Simulation summary

Ag5GeO4 (P21/c)
functional: r²SCAN
K0: 92 GPa

Ca5Bi3O (I4/mcm)
functional: r²SCAN+rVV10
K0: 42 GPa

ordered BeSn0.5Si0.5P2 (I-4)
functional: r²SCAN
K0: 88 GPa

Y4ZrN5 (C2/m)
functional: r²SCAN
K0: 186 GPa

LaPtO3 (Pbcm)
functional: r²SCAN
K0: 117 GPa

Y3Ni19B10 (C2/m)
functional: r²SCAN
K0: 218 GPa

BiMg2O4 (C2/m)
functional: r²SCAN
K0: 116 GPa

Gd7YGa8O24 (Cm)
functional: r²SCAN
K0: 197 GPa

NbSeS (P-3m1)
functional: r²SCAN+D4
K0: 44 GPa

LaMgIn5 (P4/mmm)
functional: r²SCAN
K0: 47 GPa

Ca2PN3 (Cmce)
functional: r²SCAN
K0: 130 GPa

Ni8Ga (I4/mmm)
functional: r²SCAN
K0: 211 GPa